DFT results

We ran a learned potential, in random cells that it relaxed and DFT didn't on Cr2Ti2O7 [P-1] (pair: Cr Ti) and found that its MLIP ordering energy (MLIP-relaxed cells, no DFT relaxation) is 21 meV atom⁻¹. When pseudobrookite ferric titanate (pair: Fe Ti) is calculated with a learned potential, in random cells that it relaxed and DFT didn't, the MLIP ordering energy (MLIP-relaxed cells, no DFT relaxation) is 0.0 meV atom⁻¹.